DFT results

compound; symmetry; case; method; remark; result; experimental value
Nb1 Se4 W1; P-6m2, #187; neutral H_i defect, 24-atom host supercell; rVV10; -; DOS within ~0.4 eV of EF 0.306 states/eV per atom; -
corundum-type In2O3; R-3c; (0001) surface, 4.8 Å film; PBEsol+D3(BJ); -; electron affinity (EA) 4.5 eV; In2O3 (Ia-3): electron affinity = 4.5 eV
Cd6 Se1 Te5; P31m, #157; (10-10)-oriented surface, t_film = 13.9 Å; DFT-PBE; -; γ_surf 0.2 J m-2; -
HfTiCo3GeSi3; Pm; -; rSCAN; doubtful: it includes the strain energy of another functional's geometry; alloy formation enthalpy from the Amm2 parent compounds Ti2Co3GeSi3 and Hf2Co3GeSi3 -0.768 meV atom⁻¹; -
strontiofluorite (SrF2); -; (1 1 1)-oriented surface, t_film = 16.6 Å; HSE06@PBE; -; electron affinity (EA) 1.0 eV; -
La4 Mg1 O8 Zn1; Cmmm, #65; -; DFT-PBEsol; -; me* 0.55 m0; -
Ga2AlInO6; R3; neutral Al-on-In antisite, 40-atom cell, from the pure elements; DFT-PBEsol; -; formation energy E_f -3.5 eV; -
Al1 In7 N8; P-42m, #111; -; GFN1-xTB (tight binding); -; bulk modulus B0 79 GPa; -
Ga1 In3 N4; P3m1, #156; neutral Ga_i defect, 32-atom host supercell; DFT-PBEsol; -; calculated ε(lowest unoccupied) − ε(highest occupied) 0.000 eV; -
HfTiO4; Pc; -; HSEsol; -; calculated band gap Eg 4.5 eV; HfTiO4 (orthorhombic, Pbcn): optical gap = 3.42 eV (nanostructure, nanocrystalline sputtered film, allowed indirect transition, optical transmission)
Ga1 Hf1 Li1; P-6m2, #187; (11-20)-oriented surface, t_film = 4.4 Å; DFT-PBE; -; E_vac − EF 3.5 eV; -
Nb1 S4 W1; P-6m2, #187; neutral Nb_W defect, 24-atom host supercell; DFT-r2SCAN; doubtful; DOS within ~0.4 eV of EF 0.459 states/eV per atom; -
CrSBr; Pmmn; sheet, 2 layers; rev-vdW-DF2; -; electron affinity (EA) 5.5 eV; -
beta-Si3N4; -; (0001)-oriented surface, t_film = 7.3 Å; PBE0@PBE; -; IP 7.1 eV; -
Al1 In3 O6; R3, #146; -; DFT (LDA); -; me* 0.19 m0; -
Br1 F3 Na4; Pm-3m, #221; -; DFT-r2SCAN; -; directional harmonic mean hole mass ⟨1/mh*⟩⁻¹ 1.674 m0; -
zinc-blende GaBi; F-43m, #216; (1 1 0)-oriented surface, t_film = 11.2 Å; DFT (LDA); doubtful: it includes the strain energy of another functional's geometry; γ_surf 0.5 J m-2; -
B2PN; P-4m2; -; SCAN; -; alloy formation enthalpy from the F-43m parent compounds BN and BP 560.4 meV atom⁻¹; -
Ba1 Hf4 O12 Pb1 Sr2; P4/mmm, #123; -; DFT-r2SCAN; -; average volume per atom 14 Å³ per atom; -
Sb1 Sn1; P4/mmm, #123; (1 0 0)-oriented surface, t_film = 9.3 Å; DFT-PBE; -; γ_surf 0.3 J m-2; -
Co2 Cu1 Ta1; P3m1, #156; -; PET-OMat-S (machine-learned potential); -; average volume per atom 13 Å³ per atom; -
As1 Bi4 I1 Te4; C2/m, #12; (0 1 0)-oriented surface, t_film = 6.5 Å; DFT-PBE; -; IP 4.8 eV; -
Li2Si; R-3m; neutral Si vacancy, 24-atom cell, Si-rich; DFT-PBEsol; -; formation energy E_f 1.1 eV; -
S4 Sn1 Zr1; P2/m, #10; 2D slab, 3L; r2SCAN+rVV10; -; IP 6.9 eV; -
Mg1 Na2 Pb1; P63/mmc, #194; (10-10)-oriented surface, t_film = 8.9 Å; TPSS; doubtful: it includes the strain energy of another functional's geometry; γ_surf 0.6 J m-2; -
Lu1 Ni2 Sb2 Sc1; R3m, #160; -; SevenNet-l3i5+D3(BJ) (machine-learned potential); -; ΔEf -0.9 eV per atom; -
Ge2 Se1 Te1; P21/m, #11; -; rev-vdW-DF2; -; ΔEf -0.2 eV per atom; -
Cd1 Hg1 S1 Te1; R3m, #160; Ag_Cd defect, 1-in-7 replacement; DFT-PBEsol; -; substitutional energy 1.1 eV; -
C3 Nb2 Ta4; Cm, #8; -; DFT-r2SCAN; -; DOS within ~0.4 eV of EF 0.373 states/eV per atom; -
As3 Ga4 P1; Cm, #8; (0 1 0)-oriented surface, t_film = 6.0 Å; DFT-PBE; -; electron affinity (EA) 4.7 eV; -
Cu3 Se3 Ta1 Te1; R3m, #160; -; PET-OMat-S+D3(BJ) (machine-learned potential); -; bulk modulus B0 38 GPa; -
Pb1 Se5 Sn4; I4/mmm, #139; -; DFT-PBEsol; -; "Hill-averaged shear modulus GH 30.98 GPa; Young's modulus (Voigt–Reuss–Hill average) 78.45 GPa; C11 96.40 GPa; C12 60.21 GPa; C13 11.46 GPa; C33 144.5 GPa"; -